DFT results

formula  space group  case  functional  remark  result
AgCu$_{3}$In$_{4}$Te$_{8}$  P1, #1  -  HSE06 with spin-orbit coupling where it matters, at 300 K  -  density-of-states mass of the holes in HSE06 0.54 mₑ
Hf$_{4}$CN$_{3}$  R$\bar{3}$m, #166  O interstitial  r2SCAN  -  binding energy of one added O atom 1.13 eV; volume that one added O atom takes up 12.1 Å³; change of the cell's net moment with one O atom added 0.00 μB
CoRh2O4  Fd-3m  (111) surface  r2SCAN  -  ionization energy 4.5 eV
BiCdSe$_{2}$Br  Pnma, #62  -  r2SCAN+rVV10  -  density 6.86 g/cm³; energy above competing phases -10 meV/atom; cohesive energy 2.84 eV/atom
FeTa$_{2}$S$_{6}$  C2/m, #12  -  r2SCAN+U+rVV10  -  volume 20 Å³ per atom
Zn2SnGeN4  Pc  -  r2SCAN, with faces that PET-OMat relaxed and DFT didn't  -  formation energy of a 5 nm particle, from slabs that a learned potential alone relaxed -0.059 eV per atom
(110) Pb$_{24}$ZrTi$_{7}$O$_{40}$ surface  P1, #1  -  r2SCAN  perhaps lowered by a distortion  surface energy 0.5 J/m²
GaGeO$_{3}$  P$\bar{3}$1m, #162  -  r2SCAN  -  formation energy -1.8 eV per atom